Computed values

amorphous indium gallium oxide with an atomic In:Ga ratio of 1:1, O atom (bonded to 2 In and 1 Ga at 1.85 to 2.16 Å), pristine, quenched model 3 by LAK on r²SCAN geometries (remark: such values missed their lab check; a learned potential made the glass) -> C_Q(¹⁷O) 3.70 MHz
gas-phase oxidative addition of CH3OH to Ru(CO)4 to form RuH(CH3O)(CO)4 by PW6B95-D3(BJ)//ωB97X-D3(BJ) (remark: the same calculation in ωB97M-V missed its lab check on transition metals' reaction enthalpies) -> ΔHr(T = 298 K) -19.3 kJ/mol
bare Ru(0001) versus amorphous TiO2 with 4.1 OH per nm², initial uptake of tricarbonyl(trimethylenemethane)ruthenium after the inhibitor butanal (100 Pa; a full layer wherever it stays), precursor at 10 Pa by transition-state theory on rev-vdW-DF2//r²SCAN+rVV10 (no better than guessing on published processes) (remark: this method missed its lab check on sticking probabilities; first steps on ideal surfaces, not a film's selectivity; one patch of a glass that a learned potential made; the limits are for a further step that takes 1 s or no time; this approach missed its lab check on selectivity; uptake on Ru(0001) may be too high; uptake on TiO2 is rough) -> lower bound on the orders of magnitude by which uptake is faster on Ru(0001) than on TiO2 at 350 °C -2.0, upper bound on log10 of the uptake-rate ratio, Ru(0001) to TiO2, at 350 °C 0.5
perovskite-phase SrTiO3 with Zr occupying 1 of the Ti sites in 4 formula units, (111) film at +2% biaxial strain, space group P1, pseudocubic axes a ≤ b ≤ c, single domain at 0 K and fixed strain by PBEsol (remark: the same calculation in r2SCAN+rVV10 missed its lab check; a very soft mode makes the permittivity uncertain normal to the film; for one orientation of the dopants; the cell is polar, so this may be a frozen ferroelectric's response; omits the quantum motion that keeps real SrTiO3 non-polar) -> lowest principal static dielectric constant 46.6, intermediate principal static dielectric constant 73.9, largest eigenvalue of the static dielectric tensor 104
(110) face of bare molybdenum, ordered monolayer of the phosphonic acid C4H11O3P (R-PO(OH)2 → RPO3H* + ½ H2, R = butyl) by BEEF-vdW on rev-vdW-DF2 geometries (remark: not checked against measurements; a small difference, which magnifies errors) -> ΔE_rxn per additional molecule for a coverage change from 3.58 to 4.09 nm⁻² (exothermic if negative) -1.9 eV, ΔE_rxn per additional molecule for a coverage change from 4.09 to 4.77 nm⁻² (exothermic if negative) -2.8 eV
zinc-blende AlAs (F-43m), antimony on the aluminum site, neutral charge state by HSE06 (partly with r²SCAN force constants) + T-matrix and Boltzmann transport (remark: the same calculation in r2SCAN missed its lab check; from a small supercell, whose images affect the defect strongly; the force constants are rough) -> κ_lat(300 K) at a defect concentration of 1×10¹⁷ cm⁻³ 98.8 W/(m K), κ_lat(300 K) at a defect concentration of 1×10¹⁸ cm⁻³ 90.6 W/(m K), lattice heat conductivity for 1 × 10¹⁹ defects per cubic centimeter at 300 K 60.8 W/(m K), κL at 300 K with 1 × 10²⁰ defects/cm³ 22.4 W/(m K), κL at 300 K with 1 × 10²¹ defects/cm³ 6.06 W/(m K)
gaseous Ir(MeCp)(cod), cod: 1,5-cyclooctadiene by ωB97X-D3(BJ) -> molecular dipole moment 1.23 D
amorphous TiO2 with 4.1 OH per nm², reaction Ru(tmm)(CO)3 → Ru(tmm)(CO)2* + CO (Ru(tmm)(CO)3 = tricarbonyl(trimethylenemethane)ruthenium) at a full inhibitor layer of butylphosphonic acid (bound by BuPO3H2 + OH* → PC4H10O3* + H2O; 3.4 per nm²), less one molecule per cell,, 1.46 nm² cell, gas at 10 Pa by transition-state theory on optB88-vdW//r²SCAN+rVV10 (remark: not checked against measurements; a lower path may exist; no saddle was found; one patch of a glass that a learned potential made; the products lie above the transition state; the reference layer relaxed to a lower form; with estimated vibrations) -> log10 of net reaction events per site per second at 150 °C, disregarding competing reactions -23.3, log10 of net reaction events per site per second at 250 °C, disregarding competing reactions -18.9, log10 of net reaction events per site per second at 350 °C, disregarding competing reactions -15.9
cristobalite-like GeSe2 (I-42d), Sb on Ge's site by HSE06 (remark: a charge may not be stable; the host's gap may be too narrow; this method missed its lab check) -> E(+/0) - E_VBM 1.22 eV, E_CBM - E(+/0) 1.26 eV, E(0/-) - E_VBM 1.22 eV, E_CBM - E(0/-) 1.25 eV
the gas-phase dissociative ionization e⁻ + InMe2(NHtBu) → InMe(NHtBu)⁺ + CH3 + 2 e⁻ by ωB97M-V//ωB97X-D3(BJ) (remark: not checked against measurements) -> 0 K thermochemical limit for the reaction 8.61 eV
B at the Σ9 (221)[1-10] symmetric tilt grain boundary in fcc Cu, substituting for Cu 0.5 Å from the boundary plane, one solute atom per 0.77 nm² by r²SCAN (remark: this method missed its lab check) -> segregation energy relative to an interstitial site in bulk Cu (negative = favorable segregation) -0.82 eV
dissociative ionization of gaseous ZrF2(OH)2 into ZrF(OH)2 + F⁺ + 2 e⁻ by electron impact by CCSD(T)//ωB97X-D3(BJ) (remark: not checked against measurements) -> 0 K thermochemical limit for the reaction 24.05 eV